Calculated properties

Q: What does r2SCAN+rVV10 give for the reaction SiHMe3 → SiMe3* + H* (dissociative adsorption) on bare Cu(111) surface (surface supercell of 0.88 nm²)?
A: The TS bond length of the Si–H bond that is cleaved is 1.82 Å and the lower-bound estimate of the transition structure's imaginary frequency is 203 cm⁻¹.